First-principles data

crystal & case & functional & remark & resonant phonon-scattering frequency [THz] \\
\hline
4H-silicon carbide & vanadium on the carbon site, 4H polytype, quasi-cubic (k) C site, neutral, 3 unpaired electrons, V relaxed off the site, like an interstitial beside a vacancy & r2SCAN + T-matrix & not checked against measurements; leaves out scattering by the defect's spin or reorientation & 5.5 \\